LaRu3Ga2 (#191) by r2SCAN → formation energy from the elements -0.37 eV atom⁻¹